DFT results

Q: What does r2SCAN give for LaCo2Ag (space group P4/mmm, #123)?
A: The volume is 17.4 Å³ per atom.

Q: What does r2SCAN+rVV10 give for Mg3CdO4 (space group Cmmm, #65) (at 5 GPa)?
A: The calculated smallest direct gap is 3.489 eV.

Task: estimate the PBEsol result for La4Pb3SiO4 (space group I4mm, #107) (remark: doubtful).
Answer: density of states within about 0.4 eV of the Fermi level 0.329 states/eV per atom

Q: What does PET-MAD-S 1.6 (machine-learned potential) give for Fe6AlGaSi4 (space group I4/mmm) (+3% uniaxial strain along [001], other dimensions held) (remark: without LO-TO splitting)?
A: The highest zone-center phonon is 412 cm⁻¹.

Q: What does r2SCAN give for Nb2Al (space group I4/mmm, #139)?
A: The density is 6.762 g/cm³, the mean distance to the nearest neighbour is 2.844 Å, the lattice constant a is 3.449 Å, the lattice constant c is 8.786 Å and the mean distance from the Nb site to its 14 nearest neighbours is 3.029 Å.
Measurements on Nb2Al (P42/mnm) find a density of 6.895 g/cm³ (X-ray).

Q: What does HSE06 give for VMoAs2 (space group P-3m1, #164)?
A: The lowest optical phonon at the zone centre (negative if imaginary) is 201.2 cm⁻¹.

Q: What does TM give for Zr2AgAl (space group Pmm2, #25) (on the lattice of Zr2AgIn)?
A: The density of states within about 0.2 eV of the Fermi level is 0.753 states/eV per atom and the mean Fermi velocity is 3.003 10⁵ m/s.

Q: What does HSE06 give for RbLi2TeF (space group P4/mmm, #123)?
A: The volume is 23.6 Å³ per atom.